Computed values

When the Au2PdSn (100) surface (space group I-4m2) (6.1-Å-thick slab) is calculated with r2SCAN+SOC, the E_vac − E_F is 4.75 eV.
When the Sc6IrSb2 (10-10) surface (space group P-62m) (6.6-Å-thick slab) is calculated with HSE, the E_vac − E_F is 3.16 eV.
We ran GGA-PBEsol on the Mg2Pt3Pd8 (010) surface (space group P-1) (17.7-Å-thick slab) and found that its E_vac − E_F is 4.55 eV.
We ran r2SCAN+D3(BJ)-ATM+SOC on the ScAuZnAl (110) surface (space group F-43m) (6.8-Å-thick slab) and found that its E_vac − E_F is 4.12 eV.